1. Sc2Ti2O7 (scandium titanium oxide) [C2/m, No. 12]: GGA-PBE (remark: doubtful) electron effective mass m* 2.94 m₀
2. In3SbP2 [I-4m2, No. 119], biaxial ε∥ = -1.5%, (110) plane: LDA+SOC lowest zone-center optical phonon frequency (negative if imaginary) 39.45 cm⁻¹
3. intermetallic LiBeBi [P4/nmm, No. 129]: PET-OMat-S (machine-learned potential) (remark: without LO-TO splitting) highest optical phonon frequency at Γ 437 cm⁻¹
4. TaMoSeSTe2 [P3m1, No. 156]: r²SCAN DOS within ~0.2 eV of EF 0.516 states/eV per atom
5. RbO (rubidium oxide) [P-62m, No. 189]: GGA-PBEsol heat of formation -1.03 eV/atom; vs measured: Rb2O2 (Immm): formation enthalpy = -472 kJ/mol (298 K)
6. antifluorite Li2Te [Fm-3m], -3% uniaxial strain along [001]: GGA-PBEsol ρ 3.557 g/cm^3, average nearest-neighbour interatomic distance 2.779 angstrom, shortest Li–X distance (X in the first shell) 2.779 angstrom, distance from Li to its farthest first-shell neighbor 2.779 angstrom, mean lateral strain ε_lat 0.807 %; vs measured: unstrained Li2Te (fluorite, Fm-3m): density = 3.39 g/cm³ (X-ray)
7. HfSi5N8 [Pm, No. 6]: GFN1-xTB (tight binding) atomic volume 12.0 A^3/atom
8. Zr3HfO8 (zirconium hafnium oxide) [P4/mmm, No. 123], external pressure of 4.5 GPa: LDA electron effective mass m* 0.76 m₀